DFT results

DFT-PBEsol predicts that a hafnium substitutional on titanium (13-fold site) in In2FeTi6 (P-62m, #189) (1 in 18) has an average DOS within approximately ±0.4 eV of the Fermi level of 1.191 states/eV per atom. DFT (r2SCAN) gives a bismuth substitutional on phosphorus in zinc-blende GaP (F-43m, #216) (1 in 16) a length of lattice vector a of 5.503 Å, a mean dopant-site bond length (CN = 4) of 2.618 Å and a per-atom volume change ΔV/V0 of 2.881 %.